r²SCAN+rVV10 gives a surface Si atom (bonded to H and 2 Si, and to O of the adsorbate; level with the adsorbate-free surface's top heavy atom) beside reacted AlMe2(OiPr) (inserted into a surface Si-Si bond) on Si(100)-(2×1):H with H–Si–Si–H dimers (adsorbed at a surface density of 0.85 × 10¹⁴ per cm²) (remark: other products may be lower) a Si-H bond distance of 1.49 Å, a Si-Si bond distance of 2.35 Å and a distance from surface Si to the bonded O atom of the adsorbate of 1.72 Å.